formula	system	functional	remark	Mo IAO charge (ground state) [e]
amorphous Al2O3 on monolayer MoS2	Mo atom (bonded to 5 S at 2.36 to 2.38 Å; 2.4 Å from the defect's centre; 3.0 Å into the monolayer MoS2 from the other interface) at an S vacancy (charge 0; 1.6 Å into the monolayer MoS2 from the interface) in a stack	HSE06 on HSE06+D3(BJ) geometries	one small model of the interface	0.38